We ran MACE-MPA-0 (machine-learned potential) on neutral V_Ce in tetragonal CeRu2P2 [No. 139] (pure-element reservoirs, 25-atom supercell) and found that its defect formation energy is 3.81 eV.

We ran HSEsol on the tetragonal IrCo8 (001) surface [No. 139] (t_film = 3.5 Å) (remark: doubtful) and found that its mean density of states in a window of roughly ±0.2 eV centred on E_F is 0.351 states/eV per atom and its near-E_F spin polarization is -27.90 %.

When the hexagonal Nb2PdAl3 (10-10) surface [No. 194] (t_film = 4.5 Å) is calculated with DFT (r2SCAN), the E_vac − E_F is 4.16 eV.

When neutral Cu_Se in tetragonal Sr2Cu2SSeF2 [No. 99] (cell size N_atoms = 32) is calculated with r2SCAN+D3(BJ), the maximum local spin moment is 0.064 Bohr magnetons.

We ran HSE12s on Pd2CuSn4 [C2/m] and found that its mean density of states in a window of roughly ±0.4 eV centred on E_F is 0.316 states/eV per atom.

We ran MACE-MPA-0 (machine-learned potential) on a neutral Ba interstitial in BaCaPd10 [Pmmm] (24-atom cell, from the pure elements) and found that its defect formation energy is 1.67 eV.

When B_O in cubic Sr3MgO [No. 221] (substituted fraction x = 1/8) is calculated with DFT (PBEsol), the mean density of states in a window of roughly ±0.4 eV centred on E_F is 0.825 states/eV per atom.

When a neutral F interstitial in NaCaYF6 [P3] (27-atom cell) is calculated with DD-RSH-CAM, the theoretical E_LUMO − E_HOMO is 9.106 eV, the net magnetic moment of the simulation cell (spin only) is 1 Bohr magnetons and the maximum local spin moment is 0.820 Bohr magnetons.

We ran PBEsol+DMFT on S_Cl in tetragonal Rb2MnHgCl6 [No. 139] (substituted fraction x = 1/18) (remark: not the ground state) and found that its largest screened d-shell local moment in the paramagnetic phase is 4.758 Bohr magnetons and its largest instantaneous d-shell moment m_inst is 4.784 Bohr magnetons.

In experiments on Mo3B2 (P4/mbm), a = 6, c = 3.1 Å (tetragonal). We ran DFT (r2SCAN) on tetragonal Mo3B2 [No. 127] and found that its unit cell dimension a is 6.012 Å and its unit cell dimension c is 3.156 Å.

We ran PET-OMat-S (machine-learned potential) on neutral V_Ga (site 1 of 4) in rhombohedral Ga4BAs5 [No. 160] (pure-element reservoirs, 40-atom supercell) and found that its defect formation energy is 2.36 eV.

When orthorhombic SrO3 [No. 41] is calculated with LAK, the hole effective mass (harmonic mean over directions) is 2.083 m_e.

When neutral I_i in tetragonal ordered Cs0.5Li0.5I [No. 129] (cell size N_atoms = 64) is calculated with DFT (r2SCAN), the maximum host-atom displacement is 0.516 Å.

When In_Sn (next to 6 S) in trigonal ZrSnS2Te2 [No. 156] (substituted fraction x = 1/8) is calculated with r2SCAN+rVV10, the substitution energy is -0.62 eV.

We ran DFT-LDA on the orthorhombic Nb8Ir (001) surface [No. 69] (t_film = 13.7 Å) and found that its mean density of states in a window of roughly ±0.2 eV centred on E_F is 0.955 states/eV per atom.

When a neutral Ti-on-Pd antisite (5-fold site) in Sr2TiPd3As4 [P-4m2] (40-atom cell, from the pure elements) is calculated with PET-OMAD-S (machine-learned potential), the defect formation energy is 0.80 eV.

When Ga_Pt (site 1 of 3) in monoclinic PtPdSi [No. 6] (substituted fraction x = 1/12) is calculated with hybrid DFT (HSE06), the mean density of states in a window of roughly ±0.4 eV centred on E_F is 0.118 states/eV per atom.

When hexagonal ScNb2B6 [No. 191] is calculated with r2SCAN+D3(BJ), the E_f is -0.94 eV per atom.

When the trigonal Ga5AlN3As3 (10-10) surface [No. 157] (t_film = 10.7 Å) is calculated with vdW-DF-cx (remark: doubtful: it includes the strain energy of another functional's geometry), the surface energy is -0.02 J m⁻².

We ran PET-OMAD-S (machine-learned potential) on neutral V_Hf (15-fold site) in orthorhombic Hf3GaN [No. 63] (pure-element reservoirs, 30-atom supercell) and found that its defect formation energy is 3.02 eV.

We ran hybrid DFT (HSE06) on neutral V_Co in rhombohedral Mg2Co3Ga [No. 166] (cell size N_atoms = 24) and found that its mean density of states in a window of roughly ±0.4 eV centred on E_F is 0.244 states/eV per atom, its near-E_F spin polarization is 8.80 %, its net magnetic moment of the simulation cell (spin only) is 19.62 Bohr magnetons and its maximum local spin moment is 1.944 Bohr magnetons.

We ran HSE06+D3(BJ) on Si_Ga (next to 1 In and 3 Se) in trigonal In2GaTeSe2 [No. 156] (with 16.7% silicon) and found that its theoretical largest energy gap near the Fermi level is 0.307 eV and its theoretical E_LUMO − E_HOMO is 0.000 eV.

When cubic Ta4Ni3PtSi4 [No. 215] is calculated with DFT-LDA (remark: doubtful: it includes the strain energy of another functional's geometry), the enthalpy of mixing ΔH_mix from the F-43m end members TaPtSi and TaNiSi is 0.281 meV atom⁻¹.

We ran B1WC on hexagonal Y3CuGeSe7 [No. 173] and found that its theoretical largest energy gap near the Fermi level is 2.253 eV and its theoretical E_LUMO − E_HOMO is 2.253 eV.